{"formula": "ordered MgS0.5Se0.5", "sg": "R-3m", "xc": "mBEEF", "calculated band gap [eV]": 2.78}
{"formula": "Al2Sn4O11", "sg": "P-1", "xc": "SevenNet-0+D3(BJ) (machine-learned potential)", "formation energy [eV/atom]": -2.06}
{"formula": "ZrN", "sg": "P-62m", "xc": "r2SCAN", "density of states within about 0.2 eV of the Fermi level [states/eV per atom]": 0.659}
{"formula": "anatase HfO2", "sg": "I4_1/amd", "case": "+2% uniaxial strain along [001], other dimensions held", "xc": "HSE06", "calculated smallest direct gap [eV]": 6.391, "measured": "unstrained HfO2 (phase not stated): smallest direct gap = 5.9 eV"}
{"formula": "ordered AlP0.75As0.25", "sg": "P-4m2", "case": "-1% biaxial strain in the (001) plane", "xc": "HSE06", "calculated smallest direct gap [eV]": 2.214, "energy relative to the unstrained cell [meV/atom]": 1.846, "mean in-plane stress, positive in tension [GPa]": -1.392}
{"formula": "Rb2TeS2", "sg": "Cmc2_1", "case": "+1% biaxial strain in the (001) plane", "xc": "LDA", "calculated band gap [eV]": 0.99}
{"formula": "Ba3Pb2SnS6", "sg": "C2", "xc": "PBEsol", "remark": "without LO-TO splitting", "highest zone-center phonon frequency [cm-1]": 240}
{"formula": "Y3PdNiCuAl3", "sg": "P-6", "xc": "HSE06", "remark": "doubtful: it includes the strain energy of another functional's geometry", "formation energy [eV/atom]": -0.72}
{"formula": "Ti2N2O", "sg": "Fmmm", "xc": "SCAN+rVV10", "volume [Å³/atom]": 14.0}
{"formula": "L12 Pt3Cd", "xc": "LDA", "density of states within about 0.2 eV of the Fermi level [states/eV per atom]": 1.000}
{"formula": "Li2BeGeSe4", "sg": "I-4", "case": "on the lattice of Li2BeSiSe4", "xc": "SCAN0", "calculated band gap [eV]": 3.70}
{"formula": "ordered Hf3Te0.5Se1.5", "sg": "Amm2", "xc": "r²SCAN+rVV10", "volume [Å³/atom]": 22.2}
{"formula": "low quartz (SiO2)", "xc": "r2SCAN", "bulk modulus [GPa]": 38, "measured": "bulk modulus = 36 GPa (quartz, 298 K)"}
{"formula": "M-YTaO4", "sg": "C2/c", "case": "+3% uniaxial strain along [100], other dimensions held", "xc": "HSE06", "mean distance to the nearest neighbour [Å]": 1.966, "shortest distance from O to its first shell of neighbours [Å]": 1.863, "longest distance from O to its first shell of neighbours [Å]": 1.931}
{"formula": "MgCd2Zn2S5", "sg": "Imm2", "xc": "HSEsol", "bulk modulus [GPa]": 70}
{"formula": "TaWRu4Ir2", "sg": "C2/m", "xc": "r2SCAN", "calculated band gap [eV]": 0.00}
{"formula": "TlBr2I", "sg": "P6_3/mmc", "xc": "r2SCAN", "lattice constant a [Å]": 5.250, "lattice constant c [Å]": 16.64, "density [g/cm³]": 4.105, "mean distance to the nearest neighbour [Å]": 2.882}
{"formula": "Ruddlesden–Popper Sr4Ti3O10", "case": "+1.6% biaxial strain in the (110) plane", "xc": "r2SCAN", "remark": "without LO-TO splitting", "highest zone-center phonon frequency [cm-1]": 696}
{"formula": "Mg3CdZn2Se6", "sg": "P1", "xc": "r2SCAN", "mean distance from Cd to its 4 nearest neighbours [Å]": 2.648}
{"formula": "LaPdZnSi2", "sg": "I-4m2", "xc": "PET-OMAD-S (machine-learned potential)", "bulk modulus [GPa]": 107}
{"formula": "GeSb2Se2Te2", "sg": "R-3m", "xc": "HSE06", "density of states within about 0.2 eV of the Fermi level [states/eV per atom]": 0.044, "shear modulus (Hill average) [GPa]": 34.48, "Young's modulus (Hill average) [GPa]": 83.92, "elastic constant C11 [GPa]": 99.68, "elastic constant C12 [GPa]": 20.51, "elastic constant C13 [GPa]": 35.14}
{"formula": "MAX-phase V2GaC", "xc": "r2SCAN", "density of states within about 0.2 eV of the Fermi level [states/eV per atom]": 0.564, "energy relative to the R3m structure [meV/atom]": -14.38}
{"formula": "HfSe2Cl2", "sg": "P-1", "xc": "PET-OMAD-S+D3(BJ) (machine-learned potential)", "formation energy [eV/atom]": -1.36}
{"formula": "CaZn2Si", "sg": "R-3m", "xc": "optB88-vdW", "volume [Å³/atom]": 20.2}